Q: What does r2SCAN ΔSCF give for an In atom (with a share of the trapped electrons; neighbours O at 2.10, 2.25, 2.42 and 2.45 Å; nearest metal Ga at 2.66 Å; 3.48 Å from the defect) at interstitial H (charge -1; as a hydroxyl; nearest metals Ga at 2.4 Å, Zn at 2.5 Å, Zn at 2.9 Å, Zn at 2.9 Å and Ga at 3.1 Å) in a-InGaZnO4 (cooling rate 3 K/ps) (remark: not checked against measurements; a learned potential made the glass; metals trap two of the electrons, and in HSE06 such forms are almost never as stable as charge +1; without the cell's charged background, about 0.2 eV higher per unit of positive charge)?
A: The In 3d XPS binding energy shift vs. the mean over In atoms in the defect-free film is -0.43 eV.